Computed values

Compound & Symmetry & Case & Theory & Remark & Result \\
\hline
gaseous TiCl2(NH3) & - & name: amminedichlorotitanium & binary-encounter-Bethe (BEB) theory on Hartree-Fock orbitals with an ωB97M-V threshold & not checked against measurements; Hartree-Fock's electronic state may differ from DFT's & total electron-impact ionization cross section at 50 eV 12.5 Å²; total electron-impact ionization cross section at 70 eV 13.1 Å²; total electron-impact ionization cross section at 100 eV 12.7 Å²; total electron-impact ionization cross section at 200 eV 10.1 Å²; total electron-impact ionization cross section at 500 eV 5.91 Å²; total electron-impact ionization cross section at 1000 eV 3.59 Å² \\
SiH$_2$F on Mo(321) & - & - & optB88-vdW//rev-vdW-DF2 & the same calculation in rev-vdW-DF2 missed its lab check & formation energy (against HF(g), SiH4(g) and H2(g)) -3.57 eV \\
CaSi & Cmcm & Ca on Si's site paired with one Si vacancy & r²SCAN & this method missed its lab check on diffusion in compounds; a lower path may exist; uses lower magnetic states in which it wasn't relaxed & migration barrier (along a) 2.75 eV; activation energy of diffusion, formation plus migration (along a, stoichiometric crystal at 300 °C) 6.47 eV; migration barrier (along b) 2.94 eV; activation energy of diffusion, formation plus migration (along b, stoichiometric crystal at 300 °C) 6.65 eV \\
reaction Ru(CH2CHCHCH2)(PhEt)* + O* → Ru(CH2CHCHCH)(PhEt)* + OH* on Ru(10-11) & - & PhEt: ethylbenzene & rev-vdW-DF2 & this method missed its lab check & activation barrier from the separately adsorbed reactants 1.53 eV \\
H-covered AlN(0001) & - & reaction Mg(C5H5)2(g) + H* → MgC5H5* + C5H6(g) (exchange with a surface group; the molecule's C atom bonds to the surface group's H atom, and the rest of the molecule stays on the surface) at a surface Al atom, H on three top atoms in four, 1.00 nm² cell & RPBE//r2SCAN+rVV10 & not checked against measurements; the product isn't quite the equation's & reaction energy (from the separated reactants to the adsorbed products, before desorption) -0.96 eV \\
platinum substituted for one titanium atom lying 1.3 Å beneath the aluminum-terminated (110) surface of gamma TiAl & - & indices of the four-atom cell & BEEF-vdW on rescaled rev-vdW-DF2 geometries & the same calculation in rev-vdW-DF2 missed its lab check on pure metals & substitution energy (Pt taken from solid Pt, Ti returned to solid Ti) -1.14 eV; segregation energy (from the like site 4.2 Å deep, negative if this site is favored) -0.37 eV \\
a single Mo adatom on Ta(110) under 1.5% of biaxial compression & - & - & RPBE & not checked against measurements & hopping diffusion barrier in the easiest direction 0.567 eV \\
amorphous oxide with a metal composition of In:Ga:Zn = 1:3:6 & - & O atom (bonded to 1 In and 3 Zn; 3.40 Å from the defect) at interstitial H (charge -1; as a hydroxyl; nearest metals Zn at 2.5 Å, Zn at 2.6 Å, In at 2.7 Å, Ga at 3.0 Å and Zn at 3.0 Å) & HSE06 on r2SCAN geometries & such values missed their lab check; a learned potential made the glass; it may ionize in a larger cell; metals trap two of the electrons, and in HSE06 such forms are almost never as stable as charge +1; includes a lasting rearrangement of the glass & quadrupole coupling C_Q of ¹⁷O -2.77 MHz \\
missing oxygen atom near the interface of o-Hf$_{0.5}$Zr$_{0.5}$O$_2$(100) on a-SiO$_2$ & - & 5.8 Å into the amorphous SiO2 from interface 2, at a site bonded to 2 Si & HSE06 & one site in one model; a metastable level; this method missed its lab check & transition level above valence band of amorphous SiO2 (+1/0) 1.45 eV; transition level below conduction band of amorphous SiO2 (+1/0) 6.02 eV \\
unsupported (001) nanosheet comprising 6 cationic layers of m-HfO$_2$ (P21/c) & - & with 1 × (O added as a peroxide) on each face per 26 Å² cell & r2SCAN+rVV10 & not checked against measurements & change from the bulk in the spacing between cation layers 1 and 2 (counted from the surface, mean of both faces) 0.8 %; change from the bulk in the spacing between cation layers 2 and 3 (counted from the surface, mean of both faces) 0.8 %; change from the bulk in the spacing between cation layers 3 and 4 (counted from the surface, mean of both faces) 0.7 % \\
gas-phase reaction SnCl4 → SnCl3 + Cl & - & - & ωB97M(2)//PBE0-D3(BJ) & - & bond dissociation enthalpy at 298 K 352.1 kJ/mol \\
NbAs & I4$_1$md, No. 109 & freestanding 1.18 nm (001) film, 8 atomic layers, unlike faces with the top one Nb-terminated, with 8.3 F atoms/nm² adsorbed in an ordered layer on the top face, 300 K, current along the more conductive in-plane <100> axis & RPBE on rescaled r2SCAN geometries & not checked against measurements & ballistic conductance per width 7.62 G₀/nm; ballistic conductance per cross-sectional area 0.497 ×10¹⁵ S/m²; ratio to the bulk's ballistic conductance per area 9.29; ratio to the bulk's conductivity (at the same constant relaxation time) 7.68; ratio to the clean film's ballistic conductance (along the same crystal direction) 1.60 \\
ZnInGaO$_4$ & R3m, No. 160 & antimony-for-indium substitution & HSE06 & this charge state isn't settled & distance from the Sb atom to its nearest neighbour, O (charge +2) 2.01 Å; displacement of the Sb atom from the lattice site (charge +2) 0.01 Å \\
SiHCH3 adsorbed on Si-terminated tetragonal MoSi2(112) & - & - & rev-vdW-DF2 & - & net Bader charge on the adsorbate 0.23 e; work function change on adsorption (one adsorbate per 1.24 nm²) -0.14 eV; highest harmonic wavenumber of the adsorbate 3016 cm-1 \\
amorphous oxide with a metal composition of In:Ga:Zn = 3:1:1 & - & Zn atom (bonded to 3 O and 1 H; to 4 O without the defect; 1.75 Å from the defect) at interstitial H (charge -1; as H on metal; nearest metals Zn at 1.6 Å, Zn at 1.7 Å, In at 2.6 Å, In at 2.7 Å and In at 3.5 Å) & HSE06 on r2SCAN geometries & such values missed their lab check; a learned potential made the glass; usually not the lowest form at this charge; includes a lasting rearrangement of the glass; the sign means little, as η is near 1 & quadrupole coupling C_Q of ⁶⁷Zn 29.5 MHz \\
an O vacancy with added N near the interface of amorphous HfO2 on amorphous InGa3Zn2O8 & - & 2.5 Å into the amorphous InGa3Zn2O8 from interface 1 & HSE06 & one site in one model; a metastable level; the glass itself may hold the carrier; includes a wider rearrangement of the stack; its depth differs with its charge; this method missed its lab check & transition level above valence band of amorphous InGa3Zn2O8 (+4/+3) 2.37 eV \\
C$_2$H$_2$* → 2 CH* on Rh(211) & - & - & RPBE//rev-vdW-DF2 & not checked against measurements & reaction energy (each species adsorbed separately) -0.23 eV \\
gas-phase dissociation TeHPh⁺ → TePh + H⁺ & - & - & ωB97M-V//ωB97X-D3(BJ) & not checked against measurements & dissociation energy at 0 K 8.16 eV \\
monoclinic Ga$_2$O$_3$ & - & chromium-for-gallium substitution, on the Ga site with 4 O neighbours at a mean 1.84 Å, net spin 1 μB at charge +2 and 2 μB at charge +1, in a metastable form at charge +1 & HSE06 & the host also self-traps holes; such barriers missed their lab check, and real ones can be far lower & classical capture barrier from the configuration-coordinate curves (hole capture at charge +1) 0.00 eV; Marcus capture barrier (hole capture at charge +1) 0.00 eV \\
alpha-GaN & - & complex of an arsenic-for-nitrogen substitution and a vacant nitrogen site, in its lowest form at each charge & HSE06 & not checked against measurements & change in formation energy at a hydrostatic volume change of -1.5% (charge 0) 274 meV; change in formation energy at a hydrostatic volume change of +1.5% (charge 0) -278 meV; change in formation energy at -2% biaxial strain in the (001) plane (charge 0) 431 meV; change in formation energy at +2% biaxial strain in the (001) plane (charge 0) -543 meV; change in formation energy at -1% strain under uniaxial stress along [100] in the most favourable orientation (charge 0) 23 meV; change in formation energy at +1% strain under uniaxial stress along [100] in the most favourable orientation (charge 0) -115 meV \\
gas-phase reaction SiEt(NMe2)3 → SiEt(NMe2)2 + NMe2 & - & - & ωB97M-V//PBE0-D3(BJ) & not checked against measurements & bond dissociation enthalpy at 298 K 413.9 kJ/mol; Gibbs energy of reaction at 298 K and 1 bar 353 kJ/mol; Gibbs energy of reaction at 500 K and 1 bar 311 kJ/mol; Gibbs energy of reaction at 700 K and 1 bar 270 kJ/mol \\
single-atom Mo on a free-standing graphene monolayer with a C divacancy & - & - & RPBE on r2SCAN+rVV10 geometries & not checked against measurements; leaving the opening costs more & barrier to pass through the sheet from where it lands 1.86 eV \\
c-In$_2$O$_3$ & - & iron-for-indium substitution, charge +2, spin 3/2, on the In site with 6 O at a mean 2.18 Å, about S6 symmetry, nucleus: O with 1 Fe at 1.91 Å and 3 In at 2.25 to 2.33 Å, 1.91 Å from the atom with the most spin, mean of 6 alike & DD-PBE0 on HSE06 geometries & - & isotropic ¹⁷O hyperfine coupling a -5.89 MHz; axial ¹⁷O hyperfine coupling b (A∥ = a + 2b) 5.84 MHz; quadrupole coupling eQVzz/h of ¹⁷O -6.69 MHz; net spin on the atom (in its Voronoi cell) -0.038 electrons \\
bare (0001) face of beta-Si$_3$N$_4$ & - & O atom (in O2; bonded to O, and to N of the surface) of reacted O3 (split into O (on Si) and O2 (on N and Si)), coverage 0.67 per nm² & r2SCAN ΔSCF on r2SCAN+rVV10 geometries & not checked against measurements; the surface is metastable, as it has a lower form; other products may be lower; less sure, as electrons probably drifted into a level that the hole pulls down & core-level O 1s binding-energy shift (relative to O bonded to O in gaseous O3) -3.03 eV; final-state (screening) part of the O 1s shift (relative to O bonded to O in gaseous O3) -3.38 eV \\
Si-substituted anatase TiO$_2$ (4 Si on Ti sites per 8 formula units) & - & one quasi-random cell, stress-free, space group P2221, the ideal anatase cell's axes a ≤ b, single domain at 0 K and fixed strain & PBEsol & the same calculation in r2SCAN+rVV10 missed its lab check & mean static permittivity 19.4; static permittivity along a 21.9; static permittivity along b 21.9; static permittivity along c 14.5 \\
Ru–La pair (neutral atoms, isolated) & - & lowest electronic state found, relative to the separate atoms & scalar-relativistic r2SCAN & not checked against measurements & interaction energy (0.35 Å apart) 9111.0 eV; interaction energy (0.4 Å apart) 6300.4 eV; interaction energy (0.45 Å apart) 4540.1 eV; interaction energy (0.5 Å apart) 3351.3 eV; interaction energy (0.6 Å apart) 1880.0 eV; interaction energy (0.7 Å apart) 1080.7 eV \\
zircon (ZrSiO$_4$) & - & iridium-for-zirconium substitution, with the pure elements as reservoirs & HSE06 & a hybrid suits this metal reservoir poorly; not checked against measurements & formation energy with Fermi level in mid gap 11.62 eV; most stable charge with Fermi level in mid gap -1 e; formation energy with Fermi level at valence band top (charge +2) 10.10 eV; formation energy with Fermi level at valence band top (charge +1) 10.53 eV; formation energy with Fermi level at valence band top (charge 0) 12.30 eV; formation energy with Fermi level at valence band top (charge -1) 14.84 eV \\
reaction NiCp(NO)(g) + 2 SiH3CH3(g) → NiSi2(s) + 1/3 CpH(g) + 2/3 C2H2(g) + HCN(g) + CO(g) + 10/3 H2(g) + 2 CH3(g) & - & - & ωB97M(2) with measured sublimation enthalpies and rev-vdW-DF2's formation energy of the solid & the same calculation in ωB97M-V missed its lab check & reaction enthalpy at 298 K 4.13 eV \\
gas-phase reaction Rh(C5Me5)(CO)2 + H2 → RhH(CO)2 + C5Me5H & - & - & PBE0-D3(BJ) & not checked against measurements & reaction enthalpy at 298 K 177.7 kJ/mol; reaction entropy at 298 K and 1 bar 80 J/(mol K) \\
wurtzite Al0.75Sc0.25N with Si on 4.17% of the cation sites and C on 4.17% of the anion sites & - & stress-free, one quasi-random Al34Sc12Si2C2N46 cell, single domain & r²SCAN & not checked against measurements & piezoelectric constant e33 2.32 C/m²; piezoelectric constant e31 -0.71 C/m²; piezoelectric constant e15 -0.24 C/m²; piezoelectric constant e31,f of a clamped film -1.91 C/m² \\
Mg$_2$Ni$_3$Si Laves phase & - & r2SCAN structure & HSE06 + Boltzmann transport with a constant mean free path & the same calculation in r2SCAN missed its lab check; a component's sign depends on the scattering that is assumed; so anisotropic that a polycrystal's value can lie far from the mean & ordinary weak-field Hall coefficient at 295 K (negative if electron-like) (field along a) 2.48 ×10⁻¹⁰ m³/C; ordinary weak-field Hall coefficient at 295 K (negative if electron-like) (field along c) 5.58 ×10⁻¹⁰ m³/C; ordinary weak-field Hall coefficient at 295 K (negative if electron-like) (averaged over directions) 3.52 ×10⁻¹⁰ m³/C \\
(Mg, Si)-codoped AlN in the rocksalt structure (12.5% and 12.5% of cation sites, respectively) & - & stress-free, one quasi-random Al36Mg6Si6N48 cell & r²SCAN & the same calculation in HSE06 missed its lab check & computed band gap (counting any defect levels) 4.4 eV \\